Simulation summary

r2SCAN+rVV10 run on P21/c monoclinic HfO2 with cation-site V (12.5%) and anion-site N (6.25%), fully relaxed, single Hf28V4O60N4 SQS finished: average transverse effective charge Z*T of V = 4.68 e, average transverse effective charge Z*T of Hf = 5.24 e, average transverse effective charge Z*T of O = -2.61 e, average transverse effective charge Z*T of N = -2.28 e